Calculated properties

F-terminated amorphous Al$_2$O$_3$ (7.2 F nm⁻²), Cl atom (bonded to Si) of intact adsorbed SiH2Cl2, coverage 0.90 × 10¹⁴ cm⁻² by PBEsol ΔSCF on r²SCAN+rVV10 geometries (remark: its lab check passed, but had no case like this; one small patch, and a learned potential made the glass; the surface is metastable, as it has a lower form) => BE(Cl 2p3/2) relative to E$_{vac}$ of the surface prior to adsorption (single-line experimental calibration) 206.51 eV
hydrogen-passivated Si(100)-2×1 surface with a single H on every dimer atom, Cl atom (bonded to Ta; Cl-Ta 2.32 Å; one of 4 alike) of intact adsorbed TaCl5, coverage 0.85 × 10¹⁴ cm⁻² by PBEsol ΔSCF on r²SCAN+rVV10 geometries (remark: its lab check passed, but had no case like this) => BE(Cl 2p3/2) relative to E$_{vac}$ of the surface prior to adsorption (single-line experimental calibration) 203.80 eV